First-principles data

thin-film Al0.67Sc0.33N(0001) capacitor (wurtzite phase, SrO-terminated SrMoO3(001) electrodes, short-circuited), 8 cation planes thick, ordered alloy with zigzag chains of the rarer cation, cubic perovskite SrMoO3 strained to fit the film, abrupt single-domain model, at the interface that the polarization points toward / r²SCAN+rVV10 (remark: not checked against measurements; an electrode reconstructed) / areal density of Sc(film)–Sr(electrode) contacts: 7.2 per nm² / minimum distance between Sc in the film and Sr in the electrode: 3.34 Å / mean interfacial bond length between film Sc and electrode Sr: 3.58 Å